| Compound | Space group | System | Method | Remark | Result |
|---|---|---|---|---|---|
| FeIn2O6Sn | R-3, No. 148 | AFM stacking of FM (10-10) layers | GGA-PBEsol | - | density of states within about 0.4 eV of the Fermi level 0.375 states/eV per atom; largest spin moment on one atom 3.506 μB; energy relative to the ferromagnetic start 4.06 meV per Fe atom |
| Be2S7Zn5 | R3m, No. 160 | - | MS1 | doubtful: it includes the strain energy of another functional's geometry | formation energy -0.86 eV per atom |
| Sb3ScSe4Te2 | - | 2D slab, uniaxial ΔL/L_0 = +1% along the in-plane direction orthogonal to a shortest lattice vector | GGA-PBEsol | - | electron effective mass 0.16 electron masses |
| AlCrHfRu | F-43m, No. 216 | (111) biaxial strain, ε = +2.4% | r²SCANh | - | largest spin moment on one atom 3.449 μB |